First-principles data

According to G0W0@ωB97X-D3(BJ)//ωB97X-D3(BJ), gaseous HfI(NMe2)2 (name: bis(dimethylamido)iodohafnium) (remark: not checked against measurements) has a binding energy of occupied level 7, counted from the highest, with levels of like energy grouped of 11.7 eV, a binding energy of occupied level 8, counted from the highest, with levels of like energy grouped of 13.2 eV, a binding energy of occupied level 9, counted from the highest, with levels of like energy grouped of 13.5 eV, a binding energy of occupied level 10, counted from the highest, with levels of like energy grouped of 14.1 eV, a binding energy of occupied level 11, counted from the highest, with levels of like energy grouped of 15.3 eV and a binding energy of occupied level 12, counted from the highest, with levels of like energy grouped of 15.6 eV. At the G0W0@ωB97X-D3(BJ)//ωB97X-D3(BJ) level, gaseous FeS2 (name: iron disulfide) (remark: not checked against measurements; a ground state's spin is unsure; spin-contaminated) shows a binding energy of occupied level 7, counted from the highest, with levels of like energy grouped of 11.5 eV, a binding energy of occupied level 8, counted from the highest, with levels of like energy grouped of 12.4 eV, a binding energy of occupied level 9, counted from the highest, with levels of like energy grouped of 12.4 eV, a binding energy of occupied level 10, counted from the highest, with levels of like energy grouped of 13.4 eV, a binding energy of occupied level 11, counted from the highest, with levels of like energy grouped of 13.8 eV and a binding energy of occupied level 12, counted from the highest, with levels of like energy grouped of 14.2 eV. According to G0W0@ωB97X-D3(BJ)//ωB97X-D3(BJ), gaseous SiCl2BrI (name: bromodichloroiodosilane) has a binding energy of occupied level 7, counted from the highest, with levels of like energy grouped of 14.1 eV, a binding energy of occupied level 8, counted from the highest, with levels of like energy grouped of 14.5 eV, a binding energy of occupied level 9, counted from the highest, with levels of like energy grouped of 14.9 eV and a binding energy of occupied level 10, counted from the highest, with levels of like energy grouped of 17.7 eV. According to G0W0@ωB97X-D3(BJ)//ωB97X-D3(BJ), gaseous Ir(C5Me5)(C2H4) (name: (ethylene)(pentamethylcyclopentadienyl)iridium) (remark: not checked against measurements) has a binding energy of occupied level 7, counted from the highest, with levels of like energy grouped of 11.8 eV, a binding energy of occupied level 8, counted from the highest, with levels of like energy grouped of 11.9 eV, a binding energy of occupied level 9, counted from the highest, with levels of like energy grouped of 12.1 eV, a binding energy of occupied level 10, counted from the highest, with levels of like energy grouped of 12.9 eV, a binding energy of occupied level 11, counted from the highest, with levels of like energy grouped of 13.3 eV and a binding energy of occupied level 12, counted from the highest, with levels of like energy grouped of 13.4 eV. According to G0W0@ωB97X-D3(BJ)//ωB97X-D3(BJ), gaseous SeH(tBu) (name: (tert-butyl)hydridoselenium) has a binding energy of occupied level 7, counted from the highest, with levels of like energy grouped of 15.4 eV, a binding energy of occupied level 8, counted from the highest, with levels of like energy grouped of 15.8 eV and a binding energy of occupied level 9, counted from the highest, with levels of like energy grouped of 18.1 eV. At the G0W0@ωB97X-D3(BJ)//ωB97X-D3(BJ) level, gaseous Nb(NH2)4 (name: tetraamidoniobium) (remark: not checked against measurements) shows a binding energy of occupied level 7, counted from the highest, with levels of like energy grouped of 13.0 eV, a binding energy of occupied level 8, counted from the highest, with levels of like energy grouped of 15.7 eV, a binding energy of occupied level 9, counted from the highest, with levels of like energy grouped of 16.0 eV and a binding energy of occupied level 10, counted from the highest, with levels of like energy grouped of 25.3 eV. At the G0W0@ωB97X-D3(BJ)//ωB97X-D3(BJ) level, gaseous VOBr3 (name: tribromooxovanadium) (remark: not checked against measurements) shows a binding energy of occupied level 7, counted from the highest, with levels of like energy grouped of 14.4 eV, a binding energy of occupied level 8, counted from the highest, with levels of like energy grouped of 14.5 eV, a binding energy of occupied level 9, counted from the highest, with levels of like energy grouped of 24.5 eV and a binding energy of occupied level 10, counted from the highest, with levels of like energy grouped of 29.1 eV. According to G0W0@ωB97X-D3(BJ)//ωB97X-D3(BJ), gaseous MoHCl4 (name: tetrachlorohydridomolybdenum) (remark: not checked against measurements) has a binding energy of occupied level 7, counted from the highest, with levels of like energy grouped of 13.1 eV, a binding energy of occupied level 8, counted from the highest, with levels of like energy grouped of 13.6 eV, a binding energy of occupied level 9, counted from the highest, with levels of like energy grouped of 14.2 eV, a binding energy of occupied level 10, counted from the highest, with levels of like energy grouped of 14.2 eV, a binding energy of occupied level 11, counted from the highest, with levels of like energy grouped of 14.4 eV and a binding energy of occupied level 12, counted from the highest, with levels of like energy grouped of 14.6 eV. According to G0W0@ωB97X-D3(BJ)//ωB97X-D3(BJ), gaseous MnMe(CO) (name: carbonyl(methyl)manganese) (remark: not checked against measurements; a structure keeps a stray imaginary mode) has a binding energy of occupied level 7, counted from the highest, with levels of like energy grouped of 11.7 eV, a binding energy of occupied level 8, counted from the highest, with levels of like energy grouped of 13.2 eV, a binding energy of occupied level 9, counted from the highest, with levels of like energy grouped of 13.3 eV, a binding energy of occupied level 10, counted from the highest, with levels of like energy grouped of 13.3 eV, a binding energy of occupied level 11, counted from the highest, with levels of like energy grouped of 14.9 eV and a binding energy of occupied level 12, counted from the highest, with levels of like energy grouped of 15.3 eV. According to G0W0@ωB97X-D3(BJ)//ωB97X-D3(BJ), gaseous Si(CF3)F (name: fluoro(trifluoromethyl)silicon) has a binding energy of occupied level 7, counted from the highest, with levels of like energy grouped of 20.0 eV. According to G0W0@ωB97X-D3(BJ)//ωB97X-D3(BJ), gaseous CH2Br2 (name: dibromomethane) (remark: not checked against measurements) has a binding energy of occupied level 7, counted from the highest, with levels of like energy grouped of 21.5 eV, a binding energy of occupied level 8, counted from the highest, with levels of like energy grouped of 24.8 eV and a binding energy of occupied level 9, counted from the highest, with levels of like energy grouped of 26.7 eV. At the G0W0@ωB97X-D3(BJ)//ωB97X-D3(BJ) level, gaseous Zr(NH2)(NMe2)2 (name: amidobis(dimethylamido)zirconium) (remark: not checked against measurements) shows a binding energy of occupied level 7, counted from the highest, with levels of like energy grouped of 12.9 eV, a binding energy of occupied level 8, counted from the highest, with levels of like energy grouped of 13.2 eV, a binding energy of occupied level 9, counted from the highest, with levels of like energy grouped of 13.8 eV, a binding energy of occupied level 10, counted from the highest, with levels of like energy grouped of 15.0 eV, a binding energy of occupied level 11, counted from the highest, with levels of like energy grouped of 15.3 eV and a binding energy of occupied level 12, counted from the highest, with levels of like energy grouped of 15.3 eV. At the G0W0@ωB97X-D3(BJ)//ωB97X-D3(BJ) level, gaseous VF5 (name: vanadium pentafluoride) (remark: not checked against measurements) shows a binding energy of occupied level 7, counted from the highest, with levels of like energy grouped of 18.4 eV, a binding energy of occupied level 8, counted from the highest, with levels of like energy grouped of 36.7 eV and a binding energy of occupied level 9, counted from the highest, with levels of like energy grouped of 37.6 eV. According to G0W0@ωB97X-D3(BJ)//ωB97X-D3(BJ), gaseous Sr(allyl) (name: (allyl)strontium) (remark: not checked against measurements) has a binding energy of occupied level 7, counted from the highest, with levels of like energy grouped of 15.7 eV, a binding energy of occupied level 8, counted from the highest, with levels of like energy grouped of 18.1 eV, a binding energy of occupied level 9, counted from the highest, with levels of like energy grouped of 21.0 eV and a binding energy of occupied level 10, counted from the highest, with levels of like energy grouped of 24.5 eV. At the G0W0@ωB97X-D3(BJ)//ωB97X-D3(BJ) level, gaseous nBuNH2 (name: butylamine) shows a binding energy of occupied level 7, counted from the highest, with levels of like energy grouped of 14.2 eV, a binding energy of occupied level 8, counted from the highest, with levels of like energy grouped of 15.1 eV, a binding energy of occupied level 9, counted from the highest, with levels of like energy grouped of 15.9 eV, a binding energy of occupied level 10, counted from the highest, with levels of like energy grouped of 17.2 eV and a binding energy of occupied level 11, counted from the highest, with levels of like energy grouped of 19.5 eV. At the G0W0@ωB97X-D3(BJ)//ωB97X-D3(BJ) level, gaseous PMe2 (name: dimethylphosphorus) (remark: not checked against measurements) shows a binding energy of occupied level 7, counted from the highest, with levels of like energy grouped of 15.0 eV, a binding energy of occupied level 8, counted from the highest, with levels of like energy grouped of 15.2 eV, a binding energy of occupied level 9, counted from the highest, with levels of like energy grouped of 17.2 eV, a binding energy of occupied level 10, counted from the highest, with levels of like energy grouped of 17.8 eV, a binding energy of occupied level 11, counted from the highest, with levels of like energy grouped of 22.6 eV and a binding energy of occupied level 12, counted from the highest, with levels of like energy grouped of 23.8 eV. At the G0W0@ωB97X-D3(BJ)//ωB97X-D3(BJ) level, gaseous SiCl2(OSiH3) (name: dichloro(siloxo)silicon) (remark: not checked against measurements) shows a binding energy of occupied level 7, counted from the highest, with levels of like energy grouped of 13.9 eV, a binding energy of occupied level 8, counted from the highest, with levels of like energy grouped of 14.6 eV, a binding energy of occupied level 9, counted from the highest, with levels of like energy grouped of 14.9 eV, a binding energy of occupied level 10, counted from the highest, with levels of like energy grouped of 15.2 eV, a binding energy of occupied level 11, counted from the highest, with levels of like energy grouped of 15.6 eV and a binding energy of occupied level 12, counted from the highest, with levels of like energy grouped of 17.1 eV. At the G0W0@ωB97X-D3(BJ)//ωB97X-D3(BJ) level, gaseous Ga(NH2)2 (name: diamidogallium) (remark: not checked against measurements) shows a binding energy of occupied level 7, counted from the highest, with levels of like energy grouped of 12.9 eV, a binding energy of occupied level 8, counted from the highest, with levels of like energy grouped of 14.9 eV, a binding energy of occupied level 9, counted from the highest, with levels of like energy grouped of 15.4 eV, a binding energy of occupied level 10, counted from the highest, with levels of like energy grouped of 16.1 eV, a binding energy of occupied level 11, counted from the highest, with levels of like energy grouped of 16.3 eV and a binding energy of occupied level 12, counted from the highest, with levels of like energy grouped of 25.1 eV. At the G0W0@ωB97X-D3(BJ)//ωB97X-D3(BJ) level, gaseous Hf(O)H (name: hydridooxohafnium) (remark: not checked against measurements) shows a binding energy of occupied level 7, counted from the highest, with levels of like energy grouped of 26.2 eV. According to G0W0@ωB97X-D3(BJ)//ωB97X-D3(BJ), gaseous SiMe3(acac) (name: (acetylacetonato)trimethylsilane) has a binding energy of occupied level 7, counted from the highest, with levels of like energy grouped of 13.2 eV, a binding energy of occupied level 8, counted from the highest, with levels of like energy grouped of 13.7 eV, a binding energy of occupied level 9, counted from the highest, with levels of like energy grouped of 14.0 eV, a binding energy of occupied level 10, counted from the highest, with levels of like energy grouped of 14.3 eV, a binding energy of occupied level 11, counted from the highest, with levels of like energy grouped of 14.3 eV and a binding energy of occupied level 12, counted from the highest, with levels of like energy grouped of 14.5 eV. According to G0W0@ωB97X-D3(BJ)//ωB97X-D3(BJ), gaseous BMe(NMe3) (name: methyl(trimethylamine)boron) has a binding energy of occupied level 7, counted from the highest, with levels of like energy grouped of 15.3 eV, a binding energy of occupied level 8, counted from the highest, with levels of like energy grouped of 17.0 eV and a binding energy of occupied level 9, counted from the highest, with levels of like energy grouped of 17.9 eV. According to G0W0@ωB97X-D3(BJ)//ωB97X-D3(BJ), gaseous TiCl3(hfac) (name: trichloro(hexafluoroacetylacetonato)titanium) (remark: not checked against measurements) has a binding energy of occupied level 7, counted from the highest, with levels of like energy grouped of 13.2 eV, a binding energy of occupied level 8, counted from the highest, with levels of like energy grouped of 13.2 eV, a binding energy of occupied level 9, counted from the highest, with levels of like energy grouped of 13.5 eV, a binding energy of occupied level 10, counted from the highest, with levels of like energy grouped of 13.6 eV, a binding energy of occupied level 11, counted from the highest, with levels of like energy grouped of 15.5 eV and a binding energy of occupied level 12, counted from the highest, with levels of like energy grouped of 15.8 eV. According to G0W0@ωB97X-D3(BJ)//ωB97X-D3(BJ), gaseous BH2Ph (name: phenylborane) has a binding energy of occupied level 7, counted from the highest, with levels of like energy grouped of 14.7 eV, a binding energy of occupied level 8, counted from the highest, with levels of like energy grouped of 15.3 eV, a binding energy of occupied level 9, counted from the highest, with levels of like energy grouped of 15.5 eV, a binding energy of occupied level 10, counted from the highest, with levels of like energy grouped of 16.5 eV, a binding energy of occupied level 11, counted from the highest, with levels of like energy grouped of 17.8 eV and a binding energy of occupied level 12, counted from the highest, with levels of like energy grouped of 19.8 eV. At the G0W0@ωB97X-D3(BJ)//ωB97X-D3(BJ) level, gaseous CF2=CFCH=CH2 (name: 1,1,2-trifluoro-1,3-butadiene) shows a binding energy of occupied level 7, counted from the highest, with levels of like energy grouped of 16.6 eV, a binding energy of occupied level 8, counted from the highest, with levels of like energy grouped of 16.8 eV, a binding energy of occupied level 9, counted from the highest, with levels of like energy grouped of 17.5 eV, a binding energy of occupied level 10, counted from the highest, with levels of like energy grouped of 18.6 eV, a binding energy of occupied level 11, counted from the highest, with levels of like energy grouped of 19.4 eV and a binding energy of occupied level 12, counted from the highest, with levels of like energy grouped of 19.9 eV.